Computed values

r2SCAN on r2SCAN+rVV10 geometries run on clean m-ZrO2(-111), surface Zr atom (bonded to 7 O, and to Cl of the adsorbate; 1.4 Å below the adsorbate-free surface's top heavy atom) beside the adsorbed product of the step HfCl3* → HfCl2* + Cl* (earlier: HfCl4 dissociates at its bond to Cl), coverage = 0.75/nm2 (remark: the product may have lower forms) finished: Q_Bader of Zr (ground state) = 2.63 e, Bader atomic charge q(Zr) in the core-hole final state, hole charge counted = 2.67 e